crystal & symmetry & system & method & remark & ⁶⁹Ga quadrupolar coupling constant C$_Q$ [MHz] & net spin within the atom's Voronoi cell [electrons] \\
\hline
wurtzite GaN & P63mc & In on Ga's site next to interstitial F, charge 0, spin 1/2, about C1 symmetry, nucleus: Ga with 4 N at 1.93 to 1.99 Å and 1 F at 2.01 Å, 1.99 Å from the atom with the most spin & DD-PBE0 on HSE06 geometries & this charge is never the stable one & -16.8 & -0.007 \\